DFT results

Within r2SCAN+rVV10, AlN(10-10), with one NH2 on each top Al and one H on each top N, after adsorbing 2.2 HCl per nm² (0.93 nm² cell) (remark: from a provisional projection) is found to have a H-N ICOHP (avg.), added H attached to 1 N of -8.64 eV and an average H–N ICOBI of added H atoms coordinated to 1 N of 0.78.